Computed values

amorphous SiOCN with 11% H (modelled as Si40O40N18C10H14), reaction Si-C + NH3 → Si-NH2 + H-C of one molecule with one Si-C bond, at one 1.88 Å bond picked as typical, with the attacked Si bonded to 2 O, 1 N and 1 C, and the leaving C to 2 H and 2 Si at angles of 106°, 106° and 129° to the bond, in the product by r²SCAN+rVV10 (remark: the glass is a bond-switching model) → distance from the attacked Si to the leaving C 2.72 Å, distance from the attacked Si to the molecule's N 1.72 Å, distance from the molecule's N to the transferred H 2.05 Å, distance from the leaving C to the transferred H 1.08 Å
non-crystalline SiCN hydrogenated to 39 at.% H (cell formula Si₃₆N₂₂C₂₈H₅₄), reaction Si-C + NH3 → Si-NH2 + H-C of one molecule with one Si-C bond, at one 1.89 Å bond picked for a low product, with the attacked Si bonded to 1 H, 1 N and 2 C, and the leaving C to 1 H and 3 Si at angles of 90°, 110° and 146° to the bond, at the transition state by r²SCAN+rVV10 (remark: the glass is a bond-switching model) → distance from the attacked Si to the leaving C 2.60 Å, distance from the attacked Si to the molecule's N 1.92 Å, distance from the molecule's N to the transferred H 1.03 Å, distance from the leaving C to the transferred H 2.15 Å